According to r²SCAN+rVV10, an MFM capacitor of tetragonal (P4mm) BaTiO3 (001) with its VN(001) top and bottom electrodes shorted (16 cation planes, TiO2 at the bottom and BaO at the top, NaCl-type VN electrodes coherently strained to the film, abrupt single-domain) (remark: not checked against measurements) has an energy difference between the polarities (polarized up minus down) of -0.02 J/m². According to HSE06 (relaxed in HSE06), H_i in a-In-Ti-O (In:Ti = 5:1) (remark: a learned potential made the glass; the activation energy is too high, to judge by measurements on In-Ga-Zn oxides) has a standard deviation over samples of the long-range migration barrier from the deepest site (charge +1) of 0.16 eV. At the DFT-HSE06 level, a hydrogen interstitial defect (H_i) in 2H-molybdenum ditelluride [P63/mmc, no. 194] (chemical potentials referenced to the elemental phases) (remark: not checked against measurements) shows a formation energy with Fermi level in mid gap of 0.49 eV, a most stable charge with Fermi level in mid gap of 1 e, a formation energy with Fermi level at valence band top (charge +1) of -0.11 eV and a formation energy with Fermi level at valence band top (charge 0) of 0.64 eV. At the RPBE//rev-vdW-DF2 level, the reaction Al(N(CH3)2)(dmap)* → Al(N(CH3)2)* + dmap* on Al-terminated Ni2Al3(10-11) (dmap: 1-dimethylamino-2-propoxide) (remark: this method puts whole depositions too far uphill) shows a reaction energy (each species adsorbed separately) of 0.20 eV. According to RPBE on r²SCAN geometries, a gold-on-nickel substitution (Au_Ni) in cubic nickel disilicide (NiSi2) [Fm-3m, no. 225] (Δμi ≤ 0 and vacancy E_f ≥ 0 as the only bounds on the rich limits, no limits from other compounds) (remark: not checked against measurements) has a solution energy (Ni-rich, Au from bulk Au) of 2.39 eV and a solution energy (Si-rich, Au from bulk Au) of 1.45 eV. According to PBEsol on HSE06 geometries, a fluorine-on-oxygen substitution neighboring a lanthanum-on-hafnium substitution (F_O–La_Hf) in ferroelectric orthorhombic hafnium oxide (charge +1, spin 1/2, on the O site with 3 Hf at a mean 2.10 Å, about C1 symmetry, nucleus: Hf with 7 O at 2.03 to 2.26 Å, 4.01 Å from the atom with the most spin) (remark: a lower, rearranged state exists; the electron may be partly the host's own; the isotropic part lacks core polarization) has an isotropic ¹⁷⁷Hf hyperfine coupling a of 7.71 MHz and an axial ¹⁷⁷Hf hyperfine coupling b (A∥ = a + 2b) of 5.22 MHz. According to DFT-r2SCAN, a near-interfacial V_Si center in a Si4O5N2-on-Si(001) stack (Δz = 5.1 Å into Si from interface 1, site with coordination 4 (all Si)) (remark: one site in one model; one charge is only metastable; a nearby site is lower; a lower state of another sort isn't counted; the same calculation in HSE06 missed its lab check) has a transition level above valence band of Si (0/-1) of 0.87 eV. At the DD-PBE0 level, H_i in a-InGaSnZnO (In:Ga:Sn:Zn = 2:1:1:2) (Fermi level at the conduction band edge, relative to ½H2) (remark: a learned potential made the glass; not checked against measurements; some of its traps are shallow in r2SCAN, and may ionise in a larger cell) shows a standard deviation over sites of the formation energy (charge -1) of 0.50 eV. According to DFT-r2SCAN, copper substituting for Si at the coincidence-matched interface of Si-terminated CoSi2(111) and bcc Ta(110) (area per solute 1.22 nm², surface cell ratio 5:8, relative rotation 24.7°, residual Ta strain 0.5% / -1.5%) (remark: not checked against measurements; an idealized interface, with no sites tried inside the Ta) has a segregation energy from a substitutional site in bulk CoSi2 (negative if bound) (most stable site) of -0.70 eV. At the PBEsol on HSE06 geometries level, Ga on Si's site next to interstitial Cr in diamond cubic Si [Fd-3m] (charge +1, spin 2, about Cs symmetry, nucleus: Si with 4 Si at 2.33 to 2.36 Å, 4.88 Å from the atom with the most spin) shows a net spin on the atom (in its Voronoi cell) of 0.029 electrons. At the DFT-PBEsol level, a foreign In atom on the (111) crystal face of cubic rhodium (Rh) [Fm-3m, no. 225] (unreconstructed stepped (332) slab, type-B close-packed step edge with a triangular microfacet, terraces 12.3 Å across, 8.0 Å of step per In atom) (remark: the same calculation in r2SCAN+rVV10 missed its lab check) shows a binding energy to the step (from its best terrace site to its best step site, positive if it gathers at steps) of 0.36 eV, a change in the step energy per length (on moving the In from the terrace to the step) of -45 meV/Å, a log10 of the ratio of its best step site's occupancy to its best terrace site's (dilute Boltzmann estimate at 25 °C) of 6.1, a log10 of the ratio of its best step site's occupancy to its best terrace site's (dilute Boltzmann estimate at 200 °C) of 3.8 and a log10 of the ratio of its best step site's occupancy to its best terrace site's (dilute Boltzmann estimate at 400 °C) of 2.7. According to PW6B95-D3(BJ)//ωB97X-D3(BJ), the gas-phase oxidative addition RhCl(CO) + PH3 → RhH(PH2)Cl(CO) (remark: the same calculation in ωB97M-V missed its lab check on activation energies) has an activation enthalpy at 298 K (from separated reactants, singlet path) of -77.9 kJ/mol.